{"formula": "Ru₄CoAl₅", "sg": "P4/mmm", "xc": "DFT-PBEsol", "volume [Å³ per atom]": 12.8}
{"formula": "LiLaGe2", "sg": "Pnma", "case": "(001) surface, 16.2 Å film", "xc": "DFT-r2SCAN", "surface energy [J/m²]": 1.04}
{"formula": "PtPdAgGa", "sg": "P4mm", "case": "neutral Ag-on-Pt antisite, 32-atom cell", "xc": "MS-PBEl", "density of states within about 0.4 eV of the Fermi level [states/eV per atom]": 0.272}
{"formula": "LiLa₂FeO₆", "sg": "R-3", "case": "Au incorporated on the Li sublattice (Au_{Li}), 1 out of 4", "xc": "SCAN+rVV10", "remark": "not the ground state", "net spin moment of the cell [μB]": 14, "largest spin moment on one atom [μB]": 3.202}
{"formula": "orthorhombic LaInO₃", "sg": "Pnma", "xc": "BLYP", "remark": "doubtful: it includes the strain energy of another functional's geometry", "formation energy [eV per atom]": -2.53}
{"formula": "Cs₄IrS₂O₂", "sg": "P-1", "xc": "DFT (LDA)", "remark": "doubtful: it includes the strain energy of another functional's geometry", "energy of mixing from Cs4IrO4 and Cs4IrS4 in the C2/m structure [meV/atom]": -14.91}
{"formula": "MgCd₂Se₃", "sg": "C2/m", "xc": "DFT-PBEsol", "theoretical gap between filled and empty levels [eV]": 0.000}
{"formula": "Rb₄Mg₄BiAs₃", "sg": "I4mm", "xc": "DFT-HSE06", "volume [Å³ per atom]": 30.8}
{"formula": "Sr₂FeAlO₆", "sg": "P4/mmm", "case": "Si incorporated on the Al sublattice (Si_{Al}), 1 out of 4", "xc": "DFT-HSE06", "remark": "doubtful", "density of states within about 0.4 eV of the Fermi level [states/eV per atom]": 0.091, "spin polarisation near the Fermi level [%]": -24.34, "net spin moment of the cell [μB]": 15.1}
{"formula": "Ag₂CuInS₄", "sg": "I-4", "xc": "DFT-PBEsol", "elastic constant C33 [GPa]": 78.71, "elastic constant C44 [GPa]": 18.50, "Poisson's ratio (Hill average)": 0.421}
{"formula": "LaNiRhSn₂", "sg": "P4/nmm", "xc": "DFT-PBEsol", "volume [Å³ per atom]": 20.3}
{"formula": "MnPdTe", "sg": "R3m", "case": "Cd incorporated on the Mn sublattice (Cd_{Mn}), 1 out of 8", "xc": "HSE12s", "net spin moment of the cell [μB]": 5.002, "largest spin moment on one atom [μB]": 4.635}